DFT results

ωB97M-V/C-PCM//B3LYP-D4 run on OH⁻/N(CH₃)₄⁺-driven aqueous cleavage of the Si-O bond in the SiO_xN_y model cluster Si(NH₂)₂(OH)-OSiH₃, 3 further explicit waters, etchant at 1 mol/L, its parts already together, associative path (remark: this method missed its lab check) finished: Gibbs free energy of association of the separated reactants into the reactant complex at 25 °C = -2.6 kJ/mol, ΔG_TS1 relative to the sum of the isolated reactants (Si–O bond making, T = 25 °C) = 40.8 kJ/mol, ΔGIM relative to the sum of the isolated reactants (adduct intermediate, T = 25 °C) = 6.9 kJ/mol, Gibbs energy at 25 °C of the second transition state, where the silicon–oxygen bond breaks, referenced to infinitely separated reactants = 36.5 kJ/mol, G(product complex) − G(separated reactants) at 25 °C = -10.6 kJ/mol
PBEsol on HSE06 geometries run on alpha-aluminium oxide, Hf-Si pair (Hf_Al–Si_Al), charge -1, spin 1/2, about C3 symmetry, nucleus: Si with 3 O at 1.87 Å, part of the defect and with the most spin (remark: this charge is never the stable one; the isotropic part lacks core polarization) finished: isotropic hyperfine interaction with the ²⁹Si nucleus = -743 MHz, anisotropic part b of the silicon-29 hyperfine interaction (where A∥ = a + 2b) = -55.8 MHz